- Mg3Zn4O7 (R3m), +2% biaxial strain in (11-20), no Poisson relaxation: DFT-PBE effective mass of electrons 0.23 m0
- TiSn3O8 (I-42m): PW91 effective mass of electrons 0.34 m0
- Sr2PbSnF8 (P4mm): PBE+D3(BJ) effective mass of electrons 0.67 m0
- 2H-InCuO2, at 3 GPa: LAK effective mass of electrons 0.50 m0
- Tl2SiBrI5 (I4mm): DFT-r2SCAN effective mass of electrons 0.23 m0
- MgBr2, two-dimensional (2D) nanosheet: DFT (LDA) effective mass of electrons 0.38 m0
- TaVO5 (Pm): DFT-PBE (remark: doubtful) effective mass of electrons 0.74 m0
- Zn8S2Se3Te3 (Pm): DFT-PBE effective mass of electrons 0.10 m0
- α-NaAlO2, -2.4% (0001) biaxial strain: DFT-PBEsol effective mass of electrons 0.40 m0
- GaAlN2 (P3m1): r2SCAN+D3(BJ) effective mass of electrons 0.25 m0
- TiSiO4 (F-43m): PW91 effective mass of electrons 3.65 m0
- CsGeI3 (P4/mbm): DFT-r2SCAN effective mass of electrons 0.10 m0